DFT results

Compound & Space group & System & Theory & Electron affinity (EA) [eV] & observed \\
\hline
ZnSe & R3m & (11-20) surface, 4.0 Å film & DFT (r2SCAN) & 3.1 & ZnSe (F-43m): electron affinity = 4.06 eV \\